First-principles data

HISS predicts that a silicon dangling bond with one oxygen and two silicon neighbors close to the interface of a HfO2/SiO2 bilayer on Si(001) (model 2) (0.5 Å into the Si from interface 1, the upper (001) face of Si against SiO2, total charge +1, reaction: Si-H + H on an anion → bare Si + H2) (remark: one path at one site in one model; the reactants have a lower arrangement; the same calculation in HSE06 missed its lab check) has a forward barrier of 0.96 eV and a reaction energy (final less initial state) of 0.17 eV.
transition-state theory on rev-vdW-DF2//r2SCAN+rVV10 predicts that the reaction Ru(EtCp)2 → C14H17Ru* + H* (by C-H scission; Ru(EtCp)2 = bis(ethylcyclopentadienyl)ruthenium) at a full inhibitor layer of isopropanol (bound by iPrOH → C3H7O* + ½ H2; 3.8 per nm²) on clean (0001) surface of ruthenium (10 Pa gas pressure, 1.57 nm² cell) (remark: not checked against measurements; an unconfirmed saddle; the inhibitors move aside, over an unknown barrier; with estimated vibrations) has a Arrhenius activation energy of the reaction from the adsorbed state (250 °C) of 0.96 eV, a log10 of the rate constant of the reaction from the adsorbed state in s⁻¹ (250 °C) of 3.6, a log10 of the reverse rate constant in s⁻¹ (250 °C) of 7.3 and a log10 of the reaction probability per collision (250 °C) of -10.5.
DD-r2SCAN gives Ag on Ga's site in wurtzite GaN (P63mc) (in its lowest form at each charge) (remark: not checked against measurements) a relaxation volume (charge 0) of 7.4 Å³, a slope of the formation energy with tensile biaxial strain in the (001) plane (charge 0) of -161 meV/%, a slope of the formation energy with tensile strain under uniaxial stress along [100] (charge 0, minimum over orientations) of -68 meV/% and a slope of the formation energy with tensile strain under uniaxial stress along [100] (charge 0, maximum over orientations) of -26 meV/%.
scalar-relativistic r2SCAN gives an isolated pair of neutral Sb and Ta atoms (lowest electronic state found, positive if the Ta end is positive) a dipole moment (0.9 Å apart) of 4.97 D, a dipole moment (1 Å apart) of 4.76 D, a dipole moment (1.1 Å apart) of 1.71 D, a dipole moment (1.2 Å apart) of 1.67 D, a dipole moment (1.3 Å apart) of 0.08 D and a dipole moment (1.4 Å apart) of -0.17 D.
transition-state theory with Eckart tunneling on PBE0-D3(BJ)//ωB97X-D3(BJ) gives gas-phase ligand exchange between SiH(CH3)3 and AlH3 to form SiH2(CH3)2 and AlH2(CH3) (remark: not checked against measurements) a log10 of the rate constant in cm³ molecule⁻¹ s⁻¹ (100 °C, high-pressure limit) of -23.1, a log10 of the rate constant in cm³ molecule⁻¹ s⁻¹ (200 °C, high-pressure limit) of -21.1, a log10 of the rate constant in cm³ molecule⁻¹ s⁻¹ (300 °C, high-pressure limit) of -19.8 and a log10 of the rate constant in cm³ molecule⁻¹ s⁻¹ (400 °C, high-pressure limit) of -18.8.
DD-r2SCAN predicts that the Si_Hf-N_O associate in o-hafnium(IV) oxide (Pca2_1) (ground-state configuration in each charge state) (remark: not checked against measurements) has a transition level above valence band (+3/+1) of 2.50 eV, a pressure coefficient of the transition level's height above the valence band (+3/+1) of 13 meV/GPa and a pressure coefficient of the transition level's depth below the conduction band (+3/+1) of -1 meV/GPa.
ωB97M-V//ωB97X-D3(BJ) predicts that the gas-phase dissociative electron attachment e⁻ + Se(NEtMe)(OH) → Se(OH)⁻ + NEtMe (remark: not checked against measurements) has a thermochemical threshold energy at 0 K of 0.48 eV.
binary-encounter-Bethe (BEB) theory on Hartree-Fock orbitals with an ωB97M-V threshold gives gaseous Pd(CO)3 (name: tricarbonylpalladium) (remark: not checked against measurements; Hartree-Fock's electronic state may differ from DFT's) an electron-impact ionization rate coefficient (Maxwellian electrons, kT = 2 eV) of 3.4e-16 m³/s, an electron-impact ionization rate coefficient (Maxwellian electrons, kT = 3 eV) of 2.4e-15 m³/s, an electron-impact ionization rate coefficient (Maxwellian electrons, kT = 5 eV) of 1.5e-14 m³/s and an electron-impact ionization rate coefficient (Maxwellian electrons, kT = 10 eV) of 7.7e-14 m³/s.
PBEsol (partly with r2SCAN force constants) + T-matrix and Boltzmann transport gives As_Ge in germanium-I (1×10²⁰ cm⁻³ of defects in the +1 charge state, neglecting phonon-carrier scattering) (remark: the same calculation in r2SCAN missed its lab check on dopants that give free carriers; the host's gap nearly or wholly closes in this functional) a mean phonon-defect scattering rate from the force-constant change alone (0.5 THz) of 0.00085 ns⁻¹, a mean phonon-defect scattering rate from the force-constant change alone (1 THz) of 0.020 ns⁻¹, a mean phonon-defect scattering rate from the force-constant change alone (1.5 THz) of 0.23 ns⁻¹, a mean phonon-defect scattering rate from the force-constant change alone (2 THz) of 4.3 ns⁻¹, a mean phonon-defect scattering rate from the force-constant change alone (3 THz) of 2.5 ns⁻¹ and a mean phonon-defect scattering rate from the force-constant change alone (4 THz) of 0.87 ns⁻¹.
r2SCAN+rVV10 on rev-vdW-DF2 geometries gives an ordered monolayer of the phosphonic acid C2H7O3P (R-PO(OH)2 → RPO3H* + ½ H2, R = ethyl) on pristine (0001) facet of Co (grafting density 3.17 molecules/nm², 1 per simulation cell) (remark: not checked against measurements; uncertain by about 0.2 μB) a change in the ferromagnetic slab's spin moment on coating of 0.5 μB per molecule.
r2SCAN meta-GGA gives Lu5Tl3 (P6_3/mcm) a lattice constant a of 8.777 Å and a lattice constant c of 6.439 Å.
r2SCAN meta-GGA predicts that an H atom (of a hydroxyl; nearest O at 0.965 and 2.66 Å; its O has Zn at 2.11 Å (which has 3 O), In at 2.16 Å (5 O), Ga at 2.28 Å (5 O)) at interstitial H (charge -1; as a hydroxyl; nearest metals Zn at 2.6 Å, In at 2.7 Å, Ga at 2.7 Å, Zn at 2.8 Å and Ga at 2.9 Å) in amorphous InGaZnO4 of low density (4.75 g/cm³) (remark: such values missed their lab check, which had only other elements; a learned potential made the glass; metals trap two of the electrons, and in HSE06 such forms are almost never as stable as charge +1; includes a lasting rearrangement of the glass) has a quadrupole coupling C_Q of ²H of 0.303 MHz and a field-gradient asymmetry η of 0.04.
r2SCAN meta-GGA predicts that Re on Mo's site at the coherent twin boundary on (112) in Mo (Im-3m) (remark: not checked against measurements) has a segregation energy (on the site nearest the fault plane, negative if bound) of -0.136 eV and a segregation energy (on the lowest site near the fault, negative if bound) of -0.141 eV.
r2SCAN+rVV10//rev-vdW-DF2 gives the dissociation of Al(N(CH3)2)(CH3)* into Al(CH3)* and N(CH3)2* on Al-terminated Al3Ti(110) (remark: the same calculation in rev-vdW-DF2 missed its lab check) an activation barrier from the adsorbed reactant of 0.85 eV.
PBE0-D3(BJ) gives the gas-phase reaction Mg(guan)2 → Mg(guan) + guan (guan: N,N'-diisopropyl-2-dimethylamidoguanidinato) (remark: not checked against measurements) a bond dissociation enthalpy at 298 K of 422.6 kJ/mol and a reaction entropy at 298 K and 1 bar of 220 J/(mol K).
r2SCAN meta-GGA gives the Lomer dislocation in boron monophosphide (F-43m) (Burgers vector 1/2⟨110⟩, line along ⟨110⟩, glide plane (001), core structure: 5/7 ring, dipole array with cores 15 Å apart) (remark: not checked against measurements; the crystal between the cell's cores is strongly sheared) a shortest B-P bond (at the B core) of 1.86 Å, a longest B-P bond (at the B core) of 2.20 Å and a B-B bond length (at the B core) of 1.80 Å.